Calculations on Cu5Pd3Sn3 in Cm with DFT-r2SCAN (remark: doubtful: the cell and its end members may not have kept one structure) yield a ΔH_mix relative to Pd8Sn3 (C2/m) and Cu8Sn3 (C2/m) of -60.43 meV/atom.